Ti(C6H6) on N/Ti-terminated TiN(100) | rev-vdW-DF2 | shortest adsorbate-to-substrate Ti–N bond distance 1.90 Å | shortest Ti(adsorbate)–Ti(surface) bond length 2.78 Å | longest titanium-carbon bond length in the adsorbate 2.38 Å | longest C-C bond length in the adsorbate 1.46 Å